{"formula": "bare anatase-phase TiO2 (101) substrate", "case": "surface Ti atom (bonded to 5 O, and to S of the adsorbate; 0.8 Å below the adsorbate-free surface's top heavy atom) beside intact adsorbed thiophene, at a coverage of 0.86/nm²", "xc": "r²SCAN on r²SCAN+rVV10 geometries", "Ti Bader charge (ground state) [e]": 2.26}